First-principles data

Formula & System & Method & Remark & log10(k/s⁻¹) from the adsorbed state at 250 °C \\
\hline
amorphous SiO₂ with 4.1×10¹⁴ OH/cm² & reaction O-H* + MoOF4 → O-MoF4(OH)*, cell footprint 1.45 nm², gas pressure set to 10 Pa & transition-state theory on rev-vdW-DF2//r²SCAN+rVV10 & this method missed its lab check on sticking probabilities; one patch of a glass that a learned potential made; the slab has a lower form; with estimated vibrations & 7.2 \\
amorphous Al₂O₃ with 7.2×10¹⁴ OH/cm² & reaction O-H* + Ru(EtCp)2 → O-Ru(EtCp)* + EtCpH (Ru(EtCp)2 = bis(ethylcyclopentadienyl)ruthenium) at a full inhibitor layer of acetylacetone (enol) (bound by Hacac + OH* → C5H7O2* + H2O; 3.6 per nm²), cell footprint 1.11 nm², gas pressure set to 10 Pa & transition-state theory on HSE06-D3(BJ)//r²SCAN+rVV10 & not checked against measurements; crowded by its periodic images; from a constrained structure, not a true saddle; one patch of a glass that a learned potential made; the slab has a lower form; with estimated vibrations & -36.9 \\
β-Si₃N₄(0001) surface terminated with 6.0 OH nm⁻² and 6.0 NH nm⁻² & reaction O-[C4H12NSi]* + Hf(NMe2)4 → O-Hf(NMe2)3* + [C4H12NSi]NMe2 (Hf(NMe2)4 = tetrakis(dimethylamido)hafnium) at a full inhibitor layer of bis(dimethylamino)dimethylsilane (bound by SiMe2(NMe2)2 + H* → SiC4H12N* + C2H7N; 2.0 per nm²), cell footprint 1.50 nm², gas pressure set to 10 Pa & transition-state theory on optB88-vdW//r²SCAN+rVV10 & not checked against measurements; from a constrained structure, not a true saddle; the slab has a lower form; with estimated vibrations & -23.1 \\
amorphous HfO₂ with 6.7×10¹⁴ OH/cm² & reaction SiMe(NMe2)3 → SiMe(NMe2)2* + NMe2* (SiMe(NMe2)3 = tris(dimethylamino)(methyl)silane), cell footprint 1.19 nm², gas pressure set to 10 Pa & transition-state theory on HSE06-D3(BJ)//r²SCAN+rVV10 & r2SCAN+rVV10 missed its lab check on sticking probabilities; one patch of a glass that a learned potential made; with estimated vibrations & -4.1 \\